Crystal	System	Functional	Remark	Rh 3d5/2 binding energy (referenced to the Fermi level, calibrated to one measured line) [eV]	Rh 3d5/2 CLS relative to the substrate component [eV]
bare Rh(111)	surface Rh atom (bonded to 9 Rh, and to S of the adsorbate; 0.1 Å above the adsorbate-free surface's top heavy atom; one of 2 alike) beside intact adsorbed MeSH, coverage 1.01 per nm²	PBEsol ΔSCF on r²SCAN+rVV10 geometries	its lab check passed, but had no case like this; at best metastable, as a reacted form is lower	307.08	-0.14